{"compound": "Σ59 (7-13)[11-2] symmetric tilt grain boundary in diamond-cubic Ge", "method": "DFT (r2SCAN)", "largest interstitial void radius, measured to the nearest nucleus [Å]": 2.80}
{"compound": "reaction of the F⁻ anion with Si(NH₂)₃–NHCH₃ (model compound for SiCN) that cleaves the Si–N linkage in water", "system": "associative attack at 1 molar etchant, with 3 more water molecules included explicitly", "method": "ωB97M-V/SMD//B3LYP-D4", "remark": "this method missed its lab check; ωB97M-V's Si-N barriers are far below those from measured etch rates", "ΔG‡(25 °C, largest rise from reactants or any earlier minimum) [kJ/mol]": 73.7, "log₁₀(k_TST/s⁻¹) per bond (25 °C, [etchant] = 1 M)": -0.1, "decimal logarithm of the second-order Eyring rate coefficient per bond in dm³ mol⁻¹ s⁻¹ at 25 °C and infinite dilution": -0.1}
{"compound": "amorphous In-Ga-Zn oxide (In:Ga:Zn = 10:1:1)", "system": "In atom (neighbours O at 2.15, 2.17, 2.18, 2.18, 2.22 and 2.22 Å; nearest metal In at 3.14 Å; 2.91 Å from the defect) at interstitial H (charge +1; as a hydroxyl; nearest metals In at 2.5 Å, In at 2.6 Å, In at 2.8 Å, In at 2.9 Å and In at 2.9 Å)", "method": "LAK ΔSCF on r²SCAN geometries", "remark": "not checked against measurements; a learned potential made the glass; the structure isn't a minimum in HSE06; includes a lasting rearrangement of the glass; without the cell's charged background, about 0.2 eV higher per unit of positive charge", "In 3d XPS binding energy shift vs. the mean over In atoms in the defect-free film [eV]": -0.31}
{"compound": "Hg + Tl system (two neutral atoms in free space)", "system": "lowest potential curve found, separated-atom asymptote set to zero", "method": "scalar-relativistic r²SCAN", "remark": "not checked against measurements; lacks spin-orbit coupling, which matters here", "V(r = 2 Å) [eV]": 5.689, "V(r = 2.2 Å) [eV]": 2.115, "V(r = 2.4 Å) [eV]": 0.594, "V(r = 2.6 Å) [eV]": -0.022, "V(r = 2.8 Å) [eV]": -0.240}
{"compound": "Pmmn Cu3Al(100) with one adsorbed C atom per cell", "system": "92 Å² surface cell, with the a axis shorter than b", "method": "PBEsol + Boltzmann transport", "remark": "the same calculation in r2SCAN missed its lab check on pure metals", "degree of diffuse electron scattering, 1 - p (0 when purely specular)": 0.545, "one surface's contribution to (ρ − ρ0)d in a thick film, averaged over all current directions [μΩ cm nm]": 8.80, "excess resistivity × film thickness per surface, thick-film limit, for current flow along [001] [μΩ cm nm]": 7.88, "excess resistivity × film thickness per surface, thick-film limit, for current flow along [010] [μΩ cm nm]": 9.72, "diffuse scattering cross-section per defect, σ_diff [Å²]": 41.0, "increase in ρt over the clean surface, normalized to 1 defect per nm² [μΩ cm nm]": 6.62}
{"compound": "clean Ru(0001) surface", "system": "reaction Ru(tmm)(CO)3 → C7H5O3Ru* + H* (by C-H scission; Ru(tmm)(CO)3 = tricarbonyl(trimethylenemethane)ruthenium) at a full inhibitor layer of bis(dimethylamino)dimethylsilane (bound by SiMe2(NMe2)2 → SiC6H17N2* + ½ H2; 1.9 per nm²), in-plane cell area 1.57 nm²", "method": "r²SCAN+rVV10", "remark": "an unconfirmed saddle; the inhibitors move aside, over an unknown barrier", "TS bond length of the reacting C–H pair [Å]": 1.56, "TS bond length of the reacting H–Ru pair [Å]": 1.66, "TS bond length of the reacting C–Ru pair [Å]": 2.17}
{"compound": "the reaction NH3* → NH2* + H* on Mo/Si-terminated tetragonal MoSi2(110)", "method": "r²SCAN+rVV10//rev-vdW-DF2", "remark": "not checked against measurements", "reaction energy with each species adsorbed separately [eV]": 0.11}
{"compound": "amorphous In-Ga-Zn oxide (In:Ga:Zn = 1:1:2)", "system": "Zn atom (neighbours O at 1.93, 2.00 and 2.03 Å; H at 1.66 Å; nearest metal Zn at 2.57 Å; 1.66 Å from the defect) at interstitial H (charge -1; as H on metal; nearest metals Zn at 1.7 Å, Zn at 1.8 Å, Ga at 2.2 Å, Zn at 2.9 Å and Zn at 3.1 Å)", "method": "HSE06 on r²SCAN geometries", "remark": "such values missed their lab check; a learned potential made the glass; usually not the lowest form at this charge; includes a lasting rearrangement of the glass", "C_Q(⁶⁷Zn) [MHz]": -18.6, "asymmetry parameter η of the electric field gradient tensor": 0.55}